## zirconium titanium tantalum nitride (Zr3Ti3Ta2N2) (Fmmm)
HSE06 results
calculated band gap E_g: 0.0 eV

## intermetallic Nb2Ru (P-3m1), (10-10) face, d_slab = 11.7 Å
HSE06 results
calculated band gap E_g: 0.0 eV

## intermetallic Co5RuNi6Cu3 (P31m)
HSE06 results
calculated band gap E_g: 0.0 eV

## lanthanum gallium silicide (LaGa2Si2) (P-3m1), (10-11) face, d_slab = 13.0 Å
r2SCAN+SOC results
calculated band gap E_g: 0.0 eV

## intermetallic AuAg5 (P4/mmm), (101) face, d_slab = 11.2 Å
r2SCAN results
calculated band gap E_g: 0.0 eV

## Al4Si (I4/m), (110) surface, 13.2 Å film
HSE06 results
calculated band gap E_g: 0.0 eV

## Ga3PAs2 (C222_1)
SCAN+rVV10 results
calculated band gap E_g: 1.1 eV

## strontium palladium telluride (SrPdTe) (I4_1md), (110) face, d_slab = 9.4 Å
SCAN+rVV10 results
calculated band gap E_g: 0.6 eV

## intermetallic Mg3Pt7, film with its surfaces parallel to the (100) planes, thickness ≈ 14 Å, indexed as {110} in the underlying cubic cell, In substituted for the outermost Mg
MS1 results
calculated band gap E_g: 0.0 eV

## hafnium zirconium sulfide (HfZrS4) (C2/m)
HISS results
calculated band gap E_g: 2.1 eV

## Th2S2SeH2 (R-3m), 2D form, 3-layer slab
TASK results
calculated band gap E_g: 3.6 eV

## MgGaAlSe2Te2 (C2)
HSE06 results
calculated band gap E_g: 2.4 eV